First-principles data

triclinic W₂Mo₂N₃F₉ (space group P1, no. 1) | r²SCAN+U | theoretical band gap 2.1 eV